optB86b-vdW predicts that Y₄As₃N [Pm3̄m, cubic] has a highest zone-centre vibration of the computed cell of 243.3 cm⁻¹. r2SCAN predicts that BeHg3S2Se2 [Fmm2] (remark: without LO-TO splitting) has a top optical phonon of 519 cm-1. vdW-DF-cx gives Ca₄ZnO₅ [I4, tetragonal] (shear strain of +3.6% between the [001] and [110] directions) an energy relative to the unstrained cell of 3.855 meV/atom and a shear stress of 2.634 GPa. evGW0@r2SCAN predicts that Li₃PS₄ (lithium orthothiophosphate) [I4̄2m, tetragonal] has a calculated band gap of 5.1 eV. PBEsol gives SrN6 [Fddd] an energy of formation of -0.3 eV/atom. As measured, it has a formation enthalpy of 6.8 kJ/mol. PBEsol predicts that ScAlPAs [R3m, rhombohedral] (+1% (112̄0) biaxial strain, out-of-plane dimension fixed) (remark: without LO-TO splitting) has a top optical phonon of 404 cm-1. HSE06 gives AlTaO₄ (aluminium tantalate) [C2/m, monoclinic] (lattice parameters set to GaTaO₄ values) a calculated band gap of 5.8 eV. r2SCAN gives Co5Ir [C2/m] a calculated band gap of 0.0 eV. HSE06 predicts that MgCdSe₂ [P4/mmm, tetragonal] (remark: without LO-TO splitting) has a top optical phonon of 172 cm-1. r2SCAN gives Mg₂Zn₄TeSSe₄ [C2/m, monoclinic] a density of 5.477 g/cm³, a mean distance to the nearest neighbour of 2.582 Å, a lattice constant a of 6.668 Å, a lattice constant b of 11.45 Å, a lattice constant c of 6.641 Å and a β of the conventional cell of 110.1 °. PBEsol+D3(BJ)-ATM predicts that CsRbTe [P4/nmm] (-1.5% biaxial strain in the (001) plane) has a calculated smallest direct gap of 1.997 eV. r2SCAN gives NaCsSeO₄ [I4̄, tetragonal] a volume of 23 Å³/atom. MS1 gives CdZnS₂ [P4̄m2, tetragonal] (+1.6% [001] uniaxial strain, lateral dimensions fixed) an energy relative to the unstrained cell of 1.678 meV/atom and a uniaxial stress, positive in tension of 1.636 GPa. PBEsol gives TiCr₅Ga₂ [P4̄m2, tetragonal] an energy of formation of -0.1 eV/atom. AFQMC predicts that AlGeO₃ [P3̄1m, trigonal] has a cohesive energy of 5.689 eV/atom. r2SCAN gives MgYScPt2 [I-4m2] (+0.5% biaxial strain in the (001) plane) a volume of 21 Å³/atom. PET-MAD-S 1.6+D3(BJ) (machine-learned potential) gives Bi4Sb2S3 [P-3m1] (remark: without LO-TO splitting) a top optical phonon of 220 cm-1. PET-OMAD-S (machine-learned potential) gives Rb₂NaCaF₆ [Fm3̄m, cubic] (pressure: 9 GPa) a volume of 15 Å³/atom. r2SCAN+SOC gives BaSrLa₂Au₈ [Immm, orthorhombic] a density of states within about 0.4 eV of the Fermi level of 0.553 states/eV per atom. WC predicts that BaPdSi₃ [I4mm, tetragonal] has a density of states within about 0.2 eV of the Fermi level of 0.367 states/eV per atom. PBEsol predicts that MgSnBi2 [I-42d] has an energy of formation of 0.0 eV/atom. PBEsol gives BaZn2SnGe [Imm2] a calculated band gap of 0.0 eV. rVV10 predicts that Si₂SeS₃ [P2₁, monoclinic] has a bulk modulus of 19 GPa. r2SCAN+D4 gives Ga3Al2AsSb4 [Imm2] (remark: doubtful: it includes the strain energy of another functional's geometry) an energy of formation of -0.3 eV/atom.